DFT results

crystal  symmetry  experiment  method  result
Ag2CdGeTe4  I-4, #82  -  r2SCAN+rVV10  crystal density 5.97 g/cm^3; energy relative to the most stable decomposition products 6 meV per atom; cohesive energy (E_coh) 2.89 eV atom⁻¹
ordered In0.5Al0.5TeI0.5Cl0.5  P3m1, #156  -  r2SCAN+rVV10  crystal density 4.38 g/cm^3; energy relative to the most stable decomposition products 45 meV per atom; cohesive energy (E_coh) 3.15 eV atom⁻¹
rhombohedral Lu6MoO12  -  -  r2SCAN  crystal density 9.18 g/cm^3; energy relative to the most stable decomposition products 1 meV per atom; cohesive energy (E_coh) 6.99 eV atom⁻¹
PtI2  Pnnm, #58  PtI2 (P21/c): density 7.65 g/cm³; PtI2 (phase not stated): cohesive energy 2.87 eV per atom (heats of formation)  r2SCAN  crystal density 6.86 g/cm^3; cohesive energy (E_coh) 2.91 eV atom⁻¹
NaLaSn2(P2S6)2  P1, #1  -  r2SCAN  crystal density 3.19 g/cm^3; energy relative to the most stable decomposition products 0 meV per atom; cohesive energy (E_coh) 3.80 eV atom⁻¹
Sn2MoS2  P-6m2  -  vdW-DF-cx  crystal density 6.11 g/cm^3; energy relative to the most stable decomposition products 81 meV per atom; density of states at the Fermi level 0.33 per eV per atom
CuZnSe2  P3m1, #156  -  r2SCAN  crystal density 5.55 g/cm^3; energy relative to the most stable decomposition products 38 meV per atom; cohesive energy (E_coh) 3.09 eV atom⁻¹; density of states at the Fermi level 0.47 per eV per atom
Ni2(SO4)3  R-3  -  r2SCAN+U  crystal density 3.23 g/cm^3; energy relative to the most stable decomposition products 79 meV per atom
CaRuAl4As2  R-3m, #166  -  r2SCAN  crystal density 4.19 g/cm^3; energy relative to the most stable decomposition products 100 meV per atom; cohesive energy (E_coh) 4.29 eV atom⁻¹; density of states at the Fermi level 0.22 per eV per atom
ScTeS  C2/m, #12  -  r2SCAN  crystal density 4.12 g/cm^3; cohesive energy (E_coh) 4.61 eV atom⁻¹; density of states at the Fermi level 0.103 per eV per atom
AcCdPO  P4/nmm, #129  -  r2SCAN  crystal density 7.54 g/cm^3; energy relative to the most stable decomposition products -84 meV per atom; cohesive energy (E_coh) 4.70 eV atom⁻¹
Rb4Ge2Sb2OS7Br2  P1, #1  -  vdW-DF-cx  crystal density 3.64 g/cm^3; energy relative to the most stable decomposition products 45 meV per atom
AgCrP2S6  P312, #149  -  r2SCAN  crystal density 3.37 g/cm^3; cohesive energy (E_coh) 3.55 eV atom⁻¹
V2CP MAX phase  P63/mmc, #194  density 5.38 g/cm³  PBEsol  crystal density 5.58 g/cm^3; energy relative to the most stable decomposition products -33 meV per atom; density of states at the Fermi level 0.44 per eV per atom
Al6As4O15  C2221, #20  -  r2SCAN  crystal density 3.63 g/cm^3; cohesive energy (E_coh) 5.49 eV atom⁻¹
Er2Mo2O7  P1, #1  -  r2SCAN+U  crystal density 7.83 g/cm^3; energy relative to the most stable decomposition products 59 meV per atom